compound  symmetry  system  method  remark  result
Nb$_{2}$CN  No. 164  -  DFT-PBEsol  -  lattice constant a 3.014 Å; lattice constant c 5.428 Å
diamond cubic Si  Fd-3m  Bi substituting for Si, 1 in 54  rev-vdW-DF2  doubtful: it includes the strain energy of another functional's geometry  substitution energy 1.7 eV
magnesium zinc selenide (MgZn$_{2}$Se$_{3}$)  No. 44  (0 1 0) face, t$_{film}$ = 12.2 Å  HSE06@PBE  -  ionization energy 6.7 eV
ZrVS4  P-6m2  P substituting for S (next to 3 Zr), under +1% of biaxial strain in the (0001) plane, 1 in 16  PBE+D3(BJ)  -  substitution energy 2.5 eV
ordered W$_{0.5}$Mo$_{0.5}$Se$_{0.5}$Te$_{1.5}$  No. 12  2D slab, thickness 1 layer  PW91  doubtful  electron affinity 3.7 eV
β-copper(I) iodide(10$\bar{1}$0) slab  No. 186  t$_{film}$ = 14.5 Å  SevenNet-0 (machine-learned potential)  -  surface energy 0.1 J/m2
fluorite-type SrCl2  Fm-3m  (110) surface, 12.2 Å film  DFT-PBE  -  electron affinity 1.1 eV
intermetallic TaMo(0 1 0) slab  No. 65  t$_{film}$ = 9.2 Å  DFT-PBEsol  -  work function 4.8 eV
intermetallic LaHg$_{2}$(11$\bar{2}$0) slab  No. 191  t$_{film}$ = 12.5 Å  WC  -  density of states within about 0.2 eV of the Fermi level 0.860 states/eV per atom
L21 VCo$_{2}$Sn(1 1 0) slab  -  t$_{film}$ = 6.3 Å  DFT-PBEsol  -  mean distance to the nearest neighbour 2.468 Å; distance between the film's outermost nuclei 4.745 Å; shortest distance between two atoms 2.415 Å
Hf3S2Se2Te2  -  sheet  DFT-r2SCAN  doubtful  work function 4.9 eV
nickel telluride (Ni$_{3}$Te$_{2}$)  No. 11  (0 1 0) face, t$_{film}$ = 7.5 Å  DFT-PBE  -  work function 4.5 eV